Simulation summary

We ran binary-encounter-Bethe (BEB) theory on Hartree-Fock orbitals with an ωB97M-V threshold on gaseous HfF2 (name: hafnium difluoride) (remark: not checked against measurements; Hartree-Fock's electronic state may differ from DFT's; the spin-orbit correction may lower a closed shell slightly too much) and found that its total electron impact ionisation cross-section at 10 eV is 0.647 Å², its total electron impact ionisation cross-section at 12 eV is 1.25 Å², its total electron impact ionisation cross-section at 15 eV is 1.93 Å², its total electron impact ionisation cross-section at 20 eV is 2.90 Å², its total electron impact ionisation cross-section at 30 eV is 4.50 Å² and its total electron impact ionisation cross-section at 50 eV is 5.73 Å². When gaseous BCl3(py) (name: trichloro(pyridine)boron) is calculated with binary-encounter-Bethe (BEB) theory on Hartree-Fock orbitals with an ωB97M-V threshold (remark: not checked against measurements), the total electron impact ionisation cross-section at 10 eV is 6.83e-05 Å², the total electron impact ionisation cross-section at 12 eV is 0.577 Å², the total electron impact ionisation cross-section at 15 eV is 3.09 Å², the total electron impact ionisation cross-section at 20 eV is 7.84 Å², the total electron impact ionisation cross-section at 30 eV is 14.9 Å² and the total electron impact ionisation cross-section at 50 eV is 21.0 Å². When gaseous Si(OMe)3(StBu) (name: (tert-butanethiolato)trimethoxysilane) is calculated with binary-encounter-Bethe (BEB) theory on Hartree-Fock orbitals with an ωB97M-V threshold (remark: not checked against measurements), the total electron impact ionisation cross-section at 10 eV is 0.261 Å², the total electron impact ionisation cross-section at 12 eV is 0.821 Å², the total electron impact ionisation cross-section at 15 eV is 3.01 Å², the total electron impact ionisation cross-section at 20 eV is 8.74 Å², the total electron impact ionisation cross-section at 30 eV is 18.1 Å² and the total electron impact ionisation cross-section at 50 eV is 26.5 Å². We ran binary-encounter-Bethe (BEB) theory on Hartree-Fock orbitals with an ωB97M-V threshold on gaseous PdI (name: palladium monoiodide) (remark: not checked against measurements; its ionization threshold is unsure; Hartree-Fock's electronic state may differ from DFT's) and found that its total electron impact ionisation cross-section at 10 eV is 0.775 Å², its total electron impact ionisation cross-section at 12 eV is 2.15 Å², its total electron impact ionisation cross-section at 15 eV is 4.09 Å², its total electron impact ionisation cross-section at 20 eV is 6.74 Å², its total electron impact ionisation cross-section at 30 eV is 9.65 Å² and its total electron impact ionisation cross-section at 50 eV is 11.3 Å². We ran binary-encounter-Bethe (BEB) theory on Hartree-Fock orbitals with an ωB97M-V threshold on gaseous SnCl2I (name: dichloroiodotin) (remark: not checked against measurements) and found that its total electron impact ionisation cross-section at 10 eV is 0.110 Å², its total electron impact ionisation cross-section at 12 eV is 0.699 Å², its total electron impact ionisation cross-section at 15 eV is 2.89 Å², its total electron impact ionisation cross-section at 20 eV is 6.77 Å², its total electron impact ionisation cross-section at 30 eV is 11.3 Å² and its total electron impact ionisation cross-section at 50 eV is 14.4 Å². We ran binary-encounter-Bethe (BEB) theory on Hartree-Fock orbitals with an ωB97M-V threshold on gaseous n-Si4H10 (name: tetrasilane) (remark: not checked against measurements) and found that its total electron impact ionisation cross-section at 10 eV is 0.0536 Å², its total electron impact ionisation cross-section at 12 eV is 0.670 Å², its total electron impact ionisation cross-section at 15 eV is 3.03 Å², its total electron impact ionisation cross-section at 20 eV is 7.46 Å², its total electron impact ionisation cross-section at 30 eV is 13.3 Å² and its total electron impact ionisation cross-section at 50 eV is 16.7 Å². When gaseous OsI3 (name: osmium triiodide) is calculated with binary-encounter-Bethe (BEB) theory on Hartree-Fock orbitals with an ωB97M-V threshold (remark: not checked against measurements; Hartree-Fock's electronic state may differ from DFT's), the total electron impact ionisation cross-section at 10 eV is 0.195 Å², the total electron impact ionisation cross-section at 12 eV is 1.69 Å², the total electron impact ionisation cross-section at 15 eV is 5.28 Å², the total electron impact ionisation cross-section at 20 eV is 10.4 Å², the total electron impact ionisation cross-section at 30 eV is 16.0 Å² and the total electron impact ionisation cross-section at 50 eV is 19.5 Å². We ran binary-encounter-Bethe (BEB) theory on Hartree-Fock orbitals with an ωB97M-V threshold on gaseous PtBr2(CO) (name: dibromo(carbonyl)platinum) (remark: not checked against measurements; Hartree-Fock's electronic state may differ from DFT's) and found that its total electron impact ionisation cross-section at 10 eV is 0.0571 Å², its total electron impact ionisation cross-section at 12 eV is 0.648 Å², its total electron impact ionisation cross-section at 15 eV is 2.64 Å², its total electron impact ionisation cross-section at 20 eV is 5.99 Å², its total electron impact ionisation cross-section at 30 eV is 10.6 Å² and its total electron impact ionisation cross-section at 50 eV is 14.2 Å². When gaseous SiCl3(NiPr2) (name: trichloro(diisopropylamino)silane) is calculated with binary-encounter-Bethe (BEB) theory on Hartree-Fock orbitals with an ωB97M-V threshold (remark: not checked against measurements), the total electron impact ionisation cross-section at 10 eV is 0.191 Å², the total electron impact ionisation cross-section at 12 eV is 0.492 Å², the total electron impact ionisation cross-section at 15 eV is 2.47 Å², the total electron impact ionisation cross-section at 20 eV is 8.85 Å², the total electron impact ionisation cross-section at 30 eV is 18.4 Å² and the total electron impact ionisation cross-section at 50 eV is 26.7 Å². We ran binary-encounter-Bethe (BEB) theory on Hartree-Fock orbitals with an ωB97M-V threshold on gaseous PMe2(NCO) (name: (isocyanato)dimethylphosphine) (remark: not checked against measurements) and found that its total electron impact ionisation cross-section at 10 eV is 0.211 Å², its total electron impact ionisation cross-section at 12 eV is 0.631 Å², its total electron impact ionisation cross-section at 15 eV is 1.53 Å², its total electron impact ionisation cross-section at 20 eV is 4.01 Å², its total electron impact ionisation cross-section at 30 eV is 8.17 Å² and its total electron impact ionisation cross-section at 50 eV is 11.8 Å². When gaseous TiClBr (name: bromochlorotitanium) is calculated with binary-encounter-Bethe (BEB) theory on Hartree-Fock orbitals with an ωB97M-V threshold (remark: not checked against measurements; Hartree-Fock's electronic state may differ from DFT's), the total electron impact ionisation cross-section at 10 eV is 0.102 Å², the total electron impact ionisation cross-section at 12 eV is 0.401 Å², the total electron impact ionisation cross-section at 15 eV is 2.21 Å², the total electron impact ionisation cross-section at 20 eV is 5.03 Å², the total electron impact ionisation cross-section at 30 eV is 8.22 Å² and the total electron impact ionisation cross-section at 50 eV is 10.4 Å². When gaseous Zn(O2CH) (name: (formato)zinc) is calculated with binary-encounter-Bethe (BEB) theory on Hartree-Fock orbitals with an ωB97M-V threshold (remark: not checked against measurements), the total electron impact ionisation cross-section at 10 eV is 0.200 Å², the total electron impact ionisation cross-section at 12 eV is 0.450 Å², the total electron impact ionisation cross-section at 15 eV is 1.03 Å², the total electron impact ionisation cross-section at 20 eV is 2.20 Å², the total electron impact ionisation cross-section at 30 eV is 4.23 Å² and the total electron impact ionisation cross-section at 50 eV is 6.22 Å². When gaseous Se(vinyl) (name: vinylselenium) is calculated with binary-encounter-Bethe (BEB) theory on Hartree-Fock orbitals with an ωB97M-V threshold (remark: not checked against measurements), the total electron impact ionisation cross-section at 10 eV is 0.241 Å², the total electron impact ionisation cross-section at 12 eV is 0.880 Å², the total electron impact ionisation cross-section at 15 eV is 2.14 Å², the total electron impact ionisation cross-section at 20 eV is 4.10 Å², the total electron impact ionisation cross-section at 30 eV is 6.75 Å² and the total electron impact ionisation cross-section at 50 eV is 8.67 Å². When gaseous GeH(CF3) (name: hydrido(trifluoromethyl)germanium) is calculated with binary-encounter-Bethe (BEB) theory on Hartree-Fock orbitals with an ωB97M-V threshold (remark: not checked against measurements), the total electron impact ionisation cross-section at 10 eV is 0.00168 Å², the total electron impact ionisation cross-section at 12 eV is 0.350 Å², the total electron impact ionisation cross-section at 15 eV is 0.995 Å², the total electron impact ionisation cross-section at 20 eV is 2.08 Å², the total electron impact ionisation cross-section at 30 eV is 4.41 Å² and the total electron impact ionisation cross-section at 50 eV is 6.69 Å². When gaseous Co(SiCl3) (name: (trichlorosilyl)cobalt) is calculated with binary-encounter-Bethe (BEB) theory on Hartree-Fock orbitals with an ωB97M-V threshold (remark: not checked against measurements; Hartree-Fock's electronic state may differ from DFT's), the total electron impact ionisation cross-section at 10 eV is 0.202 Å², the total electron impact ionisation cross-section at 12 eV is 0.676 Å², the total electron impact ionisation cross-section at 15 eV is 2.68 Å², the total electron impact ionisation cross-section at 20 eV is 6.47 Å², the total electron impact ionisation cross-section at 30 eV is 11.2 Å² and the total electron impact ionisation cross-section at 50 eV is 15.0 Å². We ran binary-encounter-Bethe (BEB) theory on Hartree-Fock orbitals with an ωB97M-V threshold on gaseous FeCl2(CO)2 (name: dicarbonyldichloroiron) (remark: not checked against measurements; Hartree-Fock's electronic state may differ from DFT's) and found that its total electron impact ionisation cross-section at 10 eV is 0.0864 Å², its total electron impact ionisation cross-section at 12 eV is 0.447 Å², its total electron impact ionisation cross-section at 15 eV is 2.08 Å², its total electron impact ionisation cross-section at 20 eV is 4.68 Å², its total electron impact ionisation cross-section at 30 eV is 8.96 Å² and its total electron impact ionisation cross-section at 50 eV is 12.9 Å². When gaseous CHFBrI (name: bromofluoroiodomethane) is calculated with binary-encounter-Bethe (BEB) theory on Hartree-Fock orbitals with an ωB97M-V threshold (remark: not checked against measurements), the total electron impact ionisation cross-section at 10 eV is 0.0309 Å², the total electron impact ionisation cross-section at 12 eV is 0.718 Å², the total electron impact ionisation cross-section at 15 eV is 2.49 Å², the total electron impact ionisation cross-section at 20 eV is 5.12 Å², the total electron impact ionisation cross-section at 30 eV is 8.52 Å² and the total electron impact ionisation cross-section at 50 eV is 11.1 Å². We ran binary-encounter-Bethe (BEB) theory on Hartree-Fock orbitals with an ωB97M-V threshold on gaseous MgCl(NHMe) (name: chloro(methylamido)magnesium) (remark: not checked against measurements) and found that its total electron impact ionisation cross-section at 10 eV is 0.296 Å², its total electron impact ionisation cross-section at 12 eV is 0.673 Å², its total electron impact ionisation cross-section at 15 eV is 2.13 Å², its total electron impact ionisation cross-section at 20 eV is 4.83 Å², its total electron impact ionisation cross-section at 30 eV is 8.28 Å² and its total electron impact ionisation cross-section at 50 eV is 10.9 Å². We ran binary-encounter-Bethe (BEB) theory on Hartree-Fock orbitals with an ωB97M-V threshold on gaseous GeH3(NEtMe) (name: (ethylmethylamino)germane) (remark: not checked against measurements) and found that its total electron impact ionisation cross-section at 10 eV is 0.319 Å², its total electron impact ionisation cross-section at 12 eV is 0.671 Å², its total electron impact ionisation cross-section at 15 eV is 1.99 Å², its total electron impact ionisation cross-section at 20 eV is 5.27 Å², its total electron impact ionisation cross-section at 30 eV is 10.2 Å² and its total electron impact ionisation cross-section at 50 eV is 14.1 Å². We ran binary-encounter-Bethe (BEB) theory on Hartree-Fock orbitals with an ωB97M-V threshold on gaseous GeCl3(StBu) (name: (tert-butanethiolato)trichlorogermane) (remark: not checked against measurements) and found that its total electron impact ionisation cross-section at 10 eV is 0.0878 Å², its total electron impact ionisation cross-section at 12 eV is 0.486 Å², its total electron impact ionisation cross-section at 15 eV is 2.61 Å², its total electron impact ionisation cross-section at 20 eV is 8.44 Å², its total electron impact ionisation cross-section at 30 eV is 16.8 Å² and its total electron impact ionisation cross-section at 50 eV is 23.7 Å². When gaseous SnH3(SiMe3) (name: trihydrido(trimethylsilyl)tin) is calculated with binary-encounter-Bethe (BEB) theory on Hartree-Fock orbitals with an ωB97M-V threshold (remark: not checked against measurements), the total electron impact ionisation cross-section at 10 eV is 0.204 Å², the total electron impact ionisation cross-section at 12 eV is 0.764 Å², the total electron impact ionisation cross-section at 15 eV is 2.71 Å², the total electron impact ionisation cross-section at 20 eV is 6.96 Å², the total electron impact ionisation cross-section at 30 eV is 12.7 Å² and the total electron impact ionisation cross-section at 50 eV is 16.6 Å². When gaseous AlMe2(NEtMe) (name: (ethylmethylamido)dimethylaluminium) is calculated with binary-encounter-Bethe (BEB) theory on Hartree-Fock orbitals with an ωB97M-V threshold (remark: not checked against measurements), the total electron impact ionisation cross-section at 10 eV is 0.378 Å², the total electron impact ionisation cross-section at 12 eV is 0.936 Å², the total electron impact ionisation cross-section at 15 eV is 2.53 Å², the total electron impact ionisation cross-section at 20 eV is 6.98 Å², the total electron impact ionisation cross-section at 30 eV is 13.3 Å² and the total electron impact ionisation cross-section at 50 eV is 18.4 Å². When gaseous Zn(allyl)2 (name: bis(allyl)zinc) is calculated with binary-encounter-Bethe (BEB) theory on Hartree-Fock orbitals with an ωB97M-V threshold (remark: not checked against measurements), the total electron impact ionisation cross-section at 10 eV is 0.603 Å², the total electron impact ionisation cross-section at 12 eV is 1.42 Å², the total electron impact ionisation cross-section at 15 eV is 3.22 Å², the total electron impact ionisation cross-section at 20 eV is 6.90 Å², the total electron impact ionisation cross-section at 30 eV is 12.3 Å² and the total electron impact ionisation cross-section at 50 eV is 16.9 Å². When gaseous TaFCl3 (name: trichlorofluorotantalum) is calculated with binary-encounter-Bethe (BEB) theory on Hartree-Fock orbitals with an ωB97M-V threshold (remark: not checked against measurements; Hartree-Fock's electronic state may differ from DFT's), the total electron impact ionisation cross-section at 10 eV is 0.185 Å², the total electron impact ionisation cross-section at 12 eV is 0.363 Å², the total electron impact ionisation cross-section at 15 eV is 1.19 Å², the total electron impact ionisation cross-section at 20 eV is 4.31 Å², the total electron impact ionisation cross-section at 30 eV is 8.71 Å² and the total electron impact ionisation cross-section at 50 eV is 12.4 Å².